## S segregated at the Σ9 (221)[11̄0] symmetric tilt grain boundary in fcc Rh, area per solute atom of 0.87 nm²
RPBE results
remark: the same calculation in r2SCAN missed its lab check
segregation energy from a substitutional site in bulk Rh (negative if bound) (most stable site): -1.48 eV